Computed values

PBEsol ΔSCF on r²SCAN+rVV10 geometries predicts that a C atom (in C5H9O2; bonded to 2 O and C) of reacted tBuCOOH (split into C5H9O2 (on Ti) and H (on Ti)) on clean TiN(100) (adsorbed at an areal density of 0.86/nm²) (remark: not checked against measurements; other products may be lower) has a core-level C 1s binding-energy shift (relative to C bonded to 2 O and C in gaseous tBuCOOH, after adding the adsorbate-free surface's work function) of -4.24 eV. rev-vdW-DF2 predicts that Ru-doped Mo(110) (one substitutional dopant, site 2.1 Å below the surface) (remark: this method missed its lab check on pure metals) has a Ru_Mo defect formation energy with chemical potentials from solid Ru and solid Mo of 0.65 eV and an impurity segregation energy, E(this site) − E(same site type 4.4 Å deep) of 0.03 eV.